First-principles data

r2SCAN+rVV10 predicts that MoF6 adsorbed on bare Cu2O(111) (coverage 0.81 per nm², intact) (remark: partly dissociated, with a bond stretched by over 18%; the gap nearly closes, so it's sensitive to the cell and method; distant slab atoms move, so it may depend on the cell's size; the surface is metastable, as it has a lower form) has a shortest Mo_ads–O_surf bond distance of 1.96 Å, a shortest F_ads–Cu_surf bond distance of 1.85 Å and a largest change in Mo-F bond length on adsorption of 0.425 Å.
GGA-PBEsol gives Sr-doped polar orthorhombic HfO2 (Pca2₁) with Sr on 6.25% of cation sites and charge-compensating vacancies on 3.12% of O sites (Hf30Sr2O62 SQS (one configuration), (001) film, in-plane strain +2% biaxial, single domain, long axis labelled 1, polarization axis labelled 3 with its sense taken from the fluorite parent) (remark: not checked against measurements) a d33,eff of a clamped film along the film normal of -6.11 pm/V.
r2SCAN-D4/SMD//B3LYP-D4 predicts that the aqueous cleavage of the Si-Si bond of SiH(SiH3)2-SiH3 (a cluster model of silicon) by HF2⁻ (3 further explicit waters, etchant at 1 mol/L, associative path) (remark: this method missed its lab check; the change with temperature is unreliable) has a log10(k_Eyring/s⁻¹) per bond at 80 °C with 1 mol/L etchant of -5.1.
CCSD(T)//ωB97X-D3(BJ) gives the gas-phase dissociative ionization e⁻ + AsH2(NHMe) → AsH2⁺ + NHMe + 2 e⁻ (remark: not checked against measurements) a thermodynamic threshold (T = 0 K) of 11.86 eV.
ωB97M-V//ωB97X-D3(BJ) predicts that gaseous Mg(NH2) (name: amidomagnesium) (remark: not checked against measurements) has a vertical IP of 7.04 eV, an adiabatic ionisation potential (AIP) of 6.99 eV, an EA (vertical) of 1.01 eV, an EA_adiab of 1.08 eV and a VDE (anion) of 1.09 eV.
HSE predicts that L12 Ir3Sc (r²SCAN geometry) has a ρ₀λ product (constant mean free path approximation) of 7.24 ×10⁻¹⁶ Ω m².
optB88-vdW//rev-vdW-DF2 gives the reaction CoCp(CO)2* + H* → Co(CO)2* + CpH* on Co(0001) (remark: this method puts whole depositions too far uphill) a reaction energy relative to isolated adsorbed species, without coadsorbate interactions of 0.54 eV.
scalar-relativistic CCSD(T) predicts that a single gas-phase pair of neutral Rb and Sr atoms (head-on impact, CM-frame energies, lowest electronic state obtained) (remark: not checked against measurements) has a classical turning point at 1 eV of 3.105 Å, a classical turning point at 3 eV of 2.506 Å, a classical turning point at 10 eV of 1.966 Å, a classical turning point at 30 eV of 1.580 Å, a classical turning point at 100 eV of 1.207 Å and a classical turning point at 300 eV of 0.901 Å.
PBE0-D3(BJ)//ωB97X-D3(BJ) predicts that the TiF + H⁺ + 2e⁻ channel in the electron ionization of gas-phase TiHF (remark: not checked against measurements) has a thermodynamic threshold (T = 0 K) of 16.30 eV.
BEEF-vdW on rev-vdW-DF2 geometries gives an ordered monolayer of the thiol C10H5F17S (R-SH → RS* + ½ H2, R = 1H,1H,2H,2H-perfluorodecyl) on Cu(111) (clean surface) (molecular coverage 3.04 nm⁻², 1 per periodic cell) (remark: this kind of calculation missed its lab check; without the metal adatoms that real thiolates bind; such changes were mostly too negative) a Φ_coated − Φ_uncoated of 0.21 eV.
transition-state theory on ωB97M-V//r2SCAN+rVV10 predicts that the reaction SiMe3(NMe2) → SiMe3* + NMe2* (SiMe3(NMe2) = (dimethylamino)trimethylsilane) on amorphous Al2O3 with 7.2 OH per 100 Å² of surface (supercell area 1.11 nm², p_gas = 10 Pa) (remark: r2SCAN+rVV10 missed its lab check on sticking probabilities; one patch of a glass that a learned potential made; the slab has a lower form; with estimated vibrations) has a common logarithm of the forward reaction rate coefficient (per second, from the adsorbed state) at 250 °C of -0.5.
HSE gives the polar Pca2₁ phase of ZrO2 with 12.5 cat.% Y and 12.5 cat.% Nb (cell and ions relaxed to zero stress, single Zr24Y4Nb4O64 SQS cell) an average clamped static dielectric constant of 28.8, a static dielectric tensor component ε11 at fixed strain, with 1 along the long axis a of 22.3, a clamped static relative permittivity along b of 30.5 and an ε33^S (static, polar axis c) of 33.6.
r2SCAN+rVV10//rev-vdW-DF2 gives iPr-amd adsorbed on Co/Si-terminated CoSi2(110) (iPr-amd: N,N'-diisopropylacetamidinate) (remark: the same calculation in rev-vdW-DF2 missed its lab check) a formation energy taking CH4(g), NH3(g) and H2(g) as reference states of 5.77 eV.
r2SCAN+rVV10 gives the reaction O-SiMe2(NMe2)* + H2O + H2O → O-SiMe2(OH)* + HNMe2 + H2O (co-reactant's ligand exchange; following O-H* + SiMe2(NMe2)2 → O-SiMe2(NMe2)* + HNMe2; the grafted Si is bonded to one O of the surface) on α-cristobalite SiO2(101) with 4.9 single silanols per nm² (1.63 nm² cell) a ZPE(TS) − ZPE(adsorbed state) of 0.02 eV, a ZPE(TS) − ZPE(separated reactants) of 0.24 eV, a zero-point correction to the co-adsorption energy of both molecules before reaction of 0.22 eV and a ZPE contribution to the overall reaction energy, with reactants and products both at infinite separation of 0.15 eV.
a collision-limit estimate on ωB97M(2)//PBE0-D3(BJ) gives the gas-phase reaction In(Me-amd) → In + Me-amd (Me-amd: N,N'-dimethylacetamidinato) (remark: not checked against measurements; spin-orbit coupling is treated only roughly) an upper bound on log10(k∞/s⁻¹) at 200 °C of -19.2, an upper bound on log10(k∞/s⁻¹) at 300 °C of -13.0 and an upper bound on log10(k∞/s⁻¹) at 400 °C of -8.7.
HISS + transition-state theory with r2SCAN prefactors predicts that two H trapped at one O vacancy in amorphous Ga–Zn–O with an Ga:Zn cation ratio of 1:2 (averaged over sites) (remark: a learned potential made the glass; not checked against measurements) has a log₁₀ Γ (Γ in s⁻¹), minimum-barrier H hop between metal sites, charge 0, T = 100 °C of 4.0, a log₁₀ Γ (Γ in s⁻¹), minimum-barrier H hop between metal sites, charge 0, T = 250 °C of 6.7 and a log₁₀ Γ (Γ in s⁻¹), minimum-barrier H hop between metal sites, charge 0, T = 400 °C of 8.2.